Formula  Case  Method  Remark  Result
amorphous Al2O3 with a surface OH density of 7.2 nm⁻²  surface O atom (bonded to 2 H and Al; donating an H bond to O; 0.7 Å below the adsorbate-free surface's top heavy atom) beside reacted HF (split into F (on Al) and H (on O)), coverage 0.90 × 10¹⁴ cm⁻²  r2SCAN+rVV10  one small patch, and a learned potential made the glass; the surface is metastable, as it has a lower form; other products may be lower  shortest bond length O-H 0.96 Å; longest bond length O-H 0.99 Å; bond length O-Al 2.01 Å; hydrogen-bond length from H to its acceptor (donated to O) 1.78 Å
hydroxylated monoclinic ZrO2(-111), with 4.5 bridging OH per nm²  surface O atom (bonded to 2 H and Zr; accepting an H bond from O, donating an H bond to O; 0.7 Å above the adsorbate-free surface's top heavy atom) beside reacted H2O2 (split into HO2 (on Zr) and H (on O)), coverage 0.75 per nm²  r2SCAN+rVV10  other products may be lower  shortest bond length O-H 0.96 Å; longest bond length O-H 0.99 Å; bond length O-Zr 2.44 Å; hydrogen-bond length from H to its acceptor (accepted from O) 2.24 Å; hydrogen-bond length from H to its acceptor (donated to O) 1.73 Å